ditungsten carbide (space group P3̄1m, No. 162), F_C center (site 2 of 2), 1 in every 9 substituted
functional: DFT-PBE
electronic DOS in a window of about ±0.4 eV centered on the Fermi energy: 0.501 states/eV per atom